{"formula": "EuSi", "sg": "Cmcm", "xc": "r²SCAN", "magnetic moment [μ_B/atom]": 3.58}